First-principles data

1. Sc2InAl2N5 in I4/mmm, +2% uniaxial strain along [001]: DFT (PBEsol) energy relative to the unstrained cell 3.323 meV/atom, uniaxial stress, positive in tension 5.024 GPa
2. F3 Fe1 Na1 in Cmcm, under biaxial strain of +1.5% in the (010) plane: MACE-MPA-0 (machine-learned potential) energy relative to the unstrained cell 1.641 meV/atom, mean in-plane stress, positive in tension 1.354 GPa
3. ordered Hf₀.₅Zr₀.₂₅Ti₀.₂₅O₂ in P-42m, +1.6% uniaxial strain parallel to [100]: DFT (PBE) energy relative to the unstrained cell 2.160 meV/atom, uniaxial stress, positive in tension 3.825 GPa
4. C1 Si1 in P3m1, under biaxial strain of -1.2% in the (10-10) plane: GFN1-xTB (tight binding) energy relative to the unstrained cell 4.692 meV/atom, mean in-plane stress, positive in tension -5.623 GPa
5. Ga1 In1 O3 in R3c, applied [1-100]–[11-20] shear of +5.4%: DFT (PBEsol) energy relative to the unstrained cell 8.358 meV/atom, shear stress 4.461 GPa
6. Hf1 N6 Nb4 Ta1 in Pm, -2.4% uniaxial strain parallel to [010]: PET-OMAD-S (machine-learned potential) energy relative to the unstrained cell 7.751 meV/atom, uniaxial stress, positive in tension -10.12 GPa
7. I2 Mg1 in R-3m, under biaxial strain of +1.5% in the (0001) plane: PBE+D3(BJ) energy relative to the unstrained cell 2.546 meV/atom, mean in-plane stress, positive in tension 0.834 GPa
8. 2H-ZnS, -2% uniaxial strain parallel to [11-20]: Stillinger-Weber (force field) energy relative to the unstrained cell 1.909 meV/atom, uniaxial stress, positive in tension -1.629 GPa
9. Pb5STe4 in I4/mmm, +2% biaxial strain in the (001) plane: GFN1-xTB (tight binding) energy relative to the unstrained cell 17.94 meV/atom, mean in-plane stress, positive in tension 4.844 GPa
10. Hf1 N8 Si5 in I-4, +0.8% uniaxial strain parallel to [001]: DFT (PBEsol) energy relative to the unstrained cell 0.257 meV/atom, uniaxial stress, positive in tension 1.063 GPa
11. ordered Cd₀.₂Zn₀.₈S₀.₂Se₀.₈ in R3m, -1.5% uniaxial strain parallel to [0001]: Stillinger-Weber (force field) energy relative to the unstrained cell 1.505 meV/atom, uniaxial stress, positive in tension -1.365 GPa
12. Hg6 S2 Se1 Te3 in P31m, under biaxial strain of -0.75% in the (10-10) plane: DFT (PBEsol) energy relative to the unstrained cell 0.608 meV/atom, mean in-plane stress, positive in tension -0.435 GPa
13. Cu2InGaO4 in P-3m1, +4.5% shear strain between [11-20] and [1-100]: PET-OMat-S+D3(BJ) (machine-learned potential) energy relative to the unstrained cell 3.792 meV/atom, shear stress 2.204 GPa
14. tetragonal SrZrO3 in I4/mcm, +1.6% uniaxial strain along [001]: MACE-MPA-0 (machine-learned potential) energy relative to the unstrained cell 3.090 meV/atom, uniaxial stress, positive in tension 4.211 GPa
15. Ge1 Pt1 Si1 Ti1 in Pmc2₁, under biaxial strain of +3% in the (001) plane: PET-OMAD-S (machine-learned potential) (remark: doubtful: it relaxed to a cell whose proportions differ from the given one's by over 8%) energy relative to the unstrained cell 14.16 meV/atom, mean in-plane stress, positive in tension 4.570 GPa
16. Co8 Nb1 Ti3 in P-4m2, +1% uniaxial strain parallel to [110]: PET-OMat-S (machine-learned potential) energy relative to the unstrained cell 0.806 meV/atom, uniaxial stress, positive in tension 2.086 GPa